DFT results

PBEsol on HSE06 geometries run on aluminum nitride, complex formed by an oxygen atom occupying a nitrogen lattice site and an oxygen atom occupying a nitrogen lattice site, charge +1, spin 1/2, about Cs symmetry, nucleus: Al with 2 N at 1.88 to 1.91 Å and 2 O at 1.99 to 2.00 Å, with the most spin (remark: this charge is never the stable one; the isotropic part lacks core polarization) finished: isotropic ²⁷Al hyperfine coupling a = 415 MHz, axial ²⁷Al hyperfine coupling b (A∥ = a + 2b) = 18.2 MHz
HSE06 hybrid DFT run on corundum (alumina), ruthenium interstitial, charge 0, spin 1, about S6 symmetry, nucleus: Al with 6 O at 1.85 to 2.01 Å, 2.81 Å from the atom with the most spin, mean of 6 alike (remark: the ground state is unsure; the isotropic part lacks core polarization) finished: principal ²⁷Al hyperfine value (smallest in size) = -0.31 MHz, principal ²⁷Al hyperfine value (middle in size) = -2.40 MHz, principal ²⁷Al hyperfine value (largest in size) = -2.50 MHz